Formula; Space group; System; Theory; Remark; Result
orthorhombic Al₂Co₂TiW; No. 44; superlattice, 1/1 stacking; DFT (PBE); -; cell volume per atom 13.3 Å³/atom
orthorhombic NaSbSe₂; No. 59; -; DFT (PBE); -; formation energy per atom -0.63 eV atom⁻¹
monoclinic AsGa₃In₃P₅; No. 8; superlattice, 1/1 stacking; DFT (PBEsol); -; hole effective mass (harmonic mean over directions) 0.134 m₀
trigonal GdO₃Sc; No. 164; superlattice, 2/2 stacking; DFT (PBE); -; net magnetic moment μ 1.40 μ_B/atom
InSbSeTe₂; -; freestanding sheet; HSE06@PBE; doubtful; IP 5.67 eV
HfSSe; -; freestanding sheet, parallel-stacked bilayer, S on top of S; PET-MAD-S 1.6+D3(BJ) (machine-learned potential); -; interlayer binding energy of the bilayer 0.334 J m⁻²
tetragonal NiPdPt₂Si₂; No. 115; superlattice, 2/2 stacking; DFT (PBEsol); -; "density ρ 11.65 g/cc; average nearest-neighbour interatomic distance 2.399 Å; lattice parameter along the a axis 3.975 Å; unit-cell parameter c 11.04 Å; average distance from Pd to its 4 nearest neighbors 2.453 Å; average distance from Ni to its 4 nearest neighbors 2.386 Å"
trigonal ordered ZnSe₀.₅S₀.₅; No. 156; superlattice, 2/2 stacking; DFT (r2SCAN); -; electron band mass 0.16 m₀
CoI₂; -; freestanding sheet; DFT (LDA); -; net magnetic moment μ 0.34 μ_B/atom
HgZnS2; P63mc; -; PET-OMat-S (machine-learned potential); -; C44 22.95 GPa
WSeTe; -; sheet, two layers, turned 180°, Te over W; optB88-vdW; -; interlayer binding energy of the bilayer 0.392 J m⁻²
monoclinic Al₂As₃Ga₂Sb; No. 5; -; PBEsol+D3(BJ); doubtful: it includes the strain energy of another functional's geometry; formation energy per atom -0.23 eV atom⁻¹
monoclinic As₂BaNiPd; No. 11; superlattice, 1/1 stacking; DFT (PBEsol); -; "average distance from Ni to its 4 nearest neighbors 2.360 Å; average distance from Pd to its 4 nearest neighbors 2.498 Å"
rhombohedral CoMnO₆Ru₂; No. 146; superlattice, 1/1 stacking; WC; not the ground state; "density of electronic states g(E) within roughly 0.4 eV on either side of the Fermi level 0.807 states/eV per atom; near-E_F spin polarization -7.17 %; max. atomic spin moment m_s 2.772 Bohr magnetons"
hexagonal CPb₂Sn; No. 186; -; DFT (PBE); -; "density ρ 8.542 g/cc; average nearest-neighbour interatomic distance 2.503 Å; lattice parameter along the a axis 3.654 Å; unit-cell parameter c 18.33 Å; average distance from Sn to its 4 nearest neighbors 3.444 Å"
orthorhombic Al₃As₂InP₂; No. 25; superlattice, 2/2 stacking; DFT (PBEsol); -; cell volume per atom 22.8 Å³/atom